TM run on UCoGa5 in P4/mmm, #123, biaxial ε∥ = +0.5%, (001) plane finished: average DOS within approximately ±0.2 eV of the Fermi level = 0.522 states/eV per atom
PBEsol+SOC run on TiPdNi2Ge2 in P4mm finished: average DOS within approximately ±0.2 eV of the Fermi level = 1.105 states/eV per atom, largest local magnetic moment (spin contribution) = 0.002 Bohr magnetons